crystal & case & method & remark & min. d(Ta–Ta), intracluster [Å] & d_min(O_surf) [Å] & overall charge state of the cluster from Bader charge analysis [e] & sum of the Hirshfeld spin moments of the cluster atoms [Bohr magnetons] & cluster adhesion energy referenced to the unrelaxed gas-phase cluster in its supported shape (positive means bound) [eV] \\
\hline
6-atom Ta cluster on TiN(111) terminated by a complete O layer at the positions of the next N layer & lowest flat-lying form & r2SCAN+rVV10 & an idealized termination & 2.46 & 1.96 & 3.17 & 0.5 & 12.32 \\